First-principles data

Task: estimate the DD-PBE0 on HSE06 geometries result for Mg at the Zr position neighboring F at the O position in monoclinic ZrO2 (charge 0, spin 1/2, on the O site with 3 Zr at a mean 2.09 Å, about C1 symmetry, nucleus: F with 1 Mg at 2.06 Å and 2 Zr at 2.16 to 2.26 Å, part of the defect, 2.74 Å from the atom with the most spin) (remark: this charge is never the stable one).
Answer: isotropic ¹⁹F hyperfine coupling a 4.01 MHz, axial ¹⁹F hyperfine coupling b (A∥ = a + 2b) 6.68 MHz and net spin on the atom (in its Voronoi cell) 0.002 electrons

Task: estimate the r2SCAN on HSE06 geometries result for F on O's site next to a vacancy of O in α-quartz GeO2 (space group P3121) (charge 0, spin 1/2, about C1 symmetry, nucleus: F with 1 Ge at 1.73 Å, part of the defect, 3.17 Å from the atom with the most spin) (remark: this charge is never the stable one; in a test radical the isotropic part was over 25% off the all-electron value).
Answer: isotropic ¹⁹F hyperfine coupling a 25.3 MHz and axial ¹⁹F hyperfine coupling b (A∥ = a + 2b) 5.01 MHz